Simulation summary

Within DFT-r2SCAN, cubic Rh7Mg4Sb6 (No. 229) is found to have an electrons per atom (filled shells, Rh 4d) of 8.6, a band centre from the Fermi level (filled shells, Rh 4d) of -2.76 eV, an electrons per atom (filled shells, Sb 5s) of 1.6, a band centre from the Fermi level (filled shells, Sb 5s) of -10.46 eV, an electrons per atom (filled shells, Sb 5p) of 3.6 and a band centre from the Fermi level (filled shells, Sb 5p) of -4.25 eV.
tetragonal Sn4Pd4Sr (No. 87) was studied in DFT-r2SCAN, where its formation energy equals -0.54 eV/atom.
Ti6Sn2ON (C2/m) was studied in DFT-r2SCAN, where its states at Fermi level with spin-orbit coupling equals 0.66 per eV per atom.
Within r2SCAN+U+rVV10, Fe(CO3)2 (P-3) is found to have a states at the Fermi level of 0.19 per eV per atom.